Calculated properties

Task: estimate the r²SCAN+rVV10 result for Hg3BeS4 (P31, trigonal).
Answer: calculated density 6.98 g/cm³, formation energy with respect to competing phases 74 meV atom⁻¹ and cohesive energy (E_coh) 2.72 eV/atom

Q: What does r²SCAN give for NaLaAu2As2 (Pnnm, orthorhombic)?
A: The calculated density is 8.45 g/cm³, the formation energy with respect to competing phases is -9 meV atom⁻¹, the cohesive energy (E_coh) is 3.80 eV/atom and the density of states at the Fermi level is 0.04 per eV per atom.

Q: What does r²SCAN give for LaCoSi2 (Cmcm, orthorhombic)?
A: The calculated density is 5.87 g/cm³, the formation energy with respect to competing phases is 26 meV atom⁻¹, the cohesive energy (E_coh) is 5.18 eV/atom and the density of states at the Fermi level is 0.48 per eV per atom.

Q: What does r²SCAN+rVV10 give for cubic disilver oxide?
A: The calculated density is 7.28 g/cm³ and the cohesive energy (E_coh) is 3.19 eV/atom.
As measured, it has a density of 7.1 g/cm³ (293 to 298 K) and a cohesive energy of 849.32 kJ/mol (298 K).

Q: What does r²SCAN give for K4ScTi3Te8 (R-3m)?
A: The calculated density is 4.54 g/cm³ and the cohesive energy (E_coh) is 3.62 eV/atom.

Q: What does r²SCAN+rVV10 give for Ni4Pd (R-3m, rhombohedral)?
A: The calculated density is 9.88 g/cm³, the formation energy with respect to competing phases is 79 meV atom⁻¹, the cohesive energy (E_coh) is 4.74 eV/atom and the density of states at the Fermi level is 1.16 per eV per atom.

Task: estimate the r²SCAN result for Ca3TiO5 (C2/m, monoclinic).
Answer: calculated density 3.33 g/cm³, formation energy with respect to competing phases 91 meV atom⁻¹ and cohesive energy (E_coh) 6.05 eV/atom

Q: What does r²SCAN give for RuSi3 (C2/m, monoclinic)?
A: The calculated density is 5.27 g/cm³, the formation energy with respect to competing phases is 293 meV atom⁻¹, the cohesive energy (E_coh) is 5.21 eV/atom and the density of states at the Fermi level is 0.29 per eV per atom.

Q: What does r²SCAN give for calcium tetrahydroborate (P-4n2, tetragonal)?
A: The calculated density is 0.93 g/cm³, the formation energy with respect to competing phases is 34 meV atom⁻¹ and the cohesive energy (E_coh) is 3.38 eV/atom.
In experiments on Ca(BH4)2 (phase not stated), the density is 1.069 g/cm³.

Task: estimate the r²SCAN result for ThCuAsSe (Pnma).
Answer: calculated density 8.14 g/cm³, formation energy with respect to competing phases 86 meV atom⁻¹ and cohesive energy (E_coh) 4.96 eV/atom

Task: estimate the r²SCAN result for MnRhGa (P3m1).
Answer: calculated density 9.10 g/cm³, formation energy with respect to competing phases 32 meV atom⁻¹, cohesive energy (E_coh) 4.36 eV/atom and density of states at the Fermi level 0.26 per eV per atom

Task: estimate the r²SCAN result for Sc2MoN4 (Imma).
Answer: calculated density 4.65 g/cm³, formation energy with respect to competing phases 92 meV atom⁻¹ and cohesive energy (E_coh) 6.04 eV/atom

Task: estimate the r²SCAN result for BaY2WTe6 (P21/m, monoclinic).
Answer: calculated density 5.71 g/cm³, formation energy with respect to competing phases 76 meV atom⁻¹, cohesive energy (E_coh) 4.44 eV/atom and density of states at the Fermi level 0.11 per eV per atom

Task: estimate the r²SCAN+rVV10 result for YSn2TaN4 (P-3m1, trigonal).
Answer: calculated density 7.71 g/cm³, formation energy with respect to competing phases 174 meV atom⁻¹, cohesive energy (E_coh) 5.66 eV/atom and density of states at the Fermi level 0.13 per eV per atom

Q: What does r²SCAN give for Sr2Mg3O5 (Pmmn)?
A: The calculated density is 4.20 g/cm³ and the cohesive energy (E_coh) is 5.20 eV/atom.

Q: What does r²SCAN give for Sr2SeO5 (C2/m, monoclinic) (spin-unpolarized)?
A: The calculated density is 5.41 g/cm³ and the cohesive energy (E_coh) is 4.57 eV/atom.

Task: estimate the r²SCAN result for WPt3 (I4/mmm, tetragonal).
Answer: calculated density 21.02 g/cm³, cohesive energy (E_coh) 6.50 eV/atom and density of states at the Fermi level 0.671 per eV per atom

Q: What does r²SCAN give for Ti3MnFe4Co4Si4 (Fm-3m, cubic)?
A: The calculated density is 7.09 g/cm³, the formation energy with respect to competing phases is 54 meV atom⁻¹, the cohesive energy (E_coh) is 5.10 eV/atom and the density of states at the Fermi level is 0.52 per eV per atom.

Q: What does r²SCAN+U give for CaMnO(SeO3) (P212121, orthorhombic)?
A: The calculated density is 3.75 g/cm³ and the formation energy with respect to competing phases is 119 meV atom⁻¹.

Q: What does r²SCAN give for LaFe2CAs (Cmcm, orthorhombic)?
A: The calculated density is 7.10 g/cm³, the formation energy with respect to competing phases is 336 meV atom⁻¹, the cohesive energy (E_coh) is 5.15 eV/atom and the density of states at the Fermi level is 0.49 per eV per atom.

Task: estimate the r²SCAN result for CuWO3 (Cm, monoclinic).
Answer: calculated density 7.27 g/cm³, formation energy with respect to competing phases 42 meV atom⁻¹, cohesive energy (E_coh) 5.88 eV/atom and density of states at the Fermi level 0.08 per eV per atom

Task: estimate the r²SCAN+rVV10 result for Sc2SnO5 (P-1) (no spin).
Answer: calculated density 5.05 g/cm³ and cohesive energy (E_coh) 6.36 eV/atom

Task: estimate the r²SCAN+U result for La2NiInO6 (Pc, monoclinic).
Answer: calculated density 7.11 g/cm³, formation energy with respect to competing phases 30 meV atom⁻¹ and density of states at the Fermi level 0.04 per eV per atom

Q: What does r²SCAN give for AuBO3 (C2, monoclinic) (spin-unpolarized)?
A: The calculated density is 6.70 g/cm³ and the cohesive energy (E_coh) is 4.79 eV/atom.

Task: estimate the r²SCAN+rVV10 result for GeSe3S (P-1, triclinic).
Answer: calculated density 4.15 g/cm³, formation energy with respect to competing phases 61 meV atom⁻¹ and cohesive energy (E_coh) 3.20 eV/atom

Task: estimate the r²SCAN result for perovskite YGaO3 (Pnma) (no spin).
Answer: calculated density 6.25 g/cm³ and cohesive energy (E_coh) 6.10 eV/atom

Q: What does r²SCAN+rVV10 give for Mg3O2Se (P4/mmm, tetragonal)?
A: The calculated density is 3.70 g/cm³, the formation energy with respect to competing phases is 67 meV atom⁻¹ and the cohesive energy (E_coh) is 4.75 eV/atom.

Task: estimate the r²SCAN+rVV10 result for Mo2CoAs3 (R-3m, rhombohedral).
Answer: calculated density 8.60 g/cm³, formation energy with respect to competing phases 166 meV atom⁻¹, cohesive energy (E_coh) 4.50 eV/atom and density of states at the Fermi level 0.53 per eV per atom

Q: What does HSE give for Na10CaIn8TiS20 (P2)?
A: The calculated density is 3.72 g/cm³ and the formation energy with respect to competing phases is 12 meV atom⁻¹.

Q: What does r²SCAN+rVV10 give for Cs9TaAs8I6 (P4, tetragonal)?
A: The calculated density is 4.33 g/cm³, the formation energy with respect to competing phases is 76 meV atom⁻¹ and the cohesive energy (E_coh) is 3.12 eV/atom.

Task: estimate the r²SCAN+rVV10 result for KTl8YTe6 (I4/m, tetragonal).
Answer: calculated density 8.02 g/cm³, formation energy with respect to competing phases 1 meV atom⁻¹ and cohesive energy (E_coh) 3.12 eV/atom

Q: What does r²SCAN give for Mg2ZrO4 (C2/c, monoclinic)?
A: The calculated density is 4.43 g/cm³, the formation energy with respect to competing phases is 50 meV atom⁻¹ and the cohesive energy (E_coh) is 6.18 eV/atom.